| Formula | Symmetry | Case | Functional | Remark | Reciprocal of the direction-averaged inverse hole effective mass [m0] |
|---|---|---|---|---|---|
| Sc2AsPO8 | I-4m2 | - | mBJ | - | 4.059 |
| GaTaC2 | P63mc | on the lattice of GaVC2 | DFT-r2SCAN | - | 0.803 |
| Ti2ZrBa3O9 | P4/mmm | shear strain of +1.5% between the [110] and [001] directions | DFT-PBEsol | doubtful | 1.251 |
| HfBi2PbO6 | R3 | at the lattice parameters of PbBi2TiO6 | DFT (LDA) | - | 0.797 |
| PbSnO2 | Cm | - | DFT (LDA) | - | 1.264 |
| GeSb2STe3 | - | freestanding sheet, uniaxial strain εyy = +3%, y in-plane and ⊥ shortest lattice vector | DFT-PBEsol | doubtful: the gap is so narrow that the bands may be inverted | 0.204 |
| Pb2NaCsBr6 | P4/mmm | at the lattice parameters of CsNaPb2I6 | DFT-PBEsol | - | 0.245 |
| ordered MoSe0.25S1.75 | Cm | - | PBE+D3(BJ) | - | 0.740 |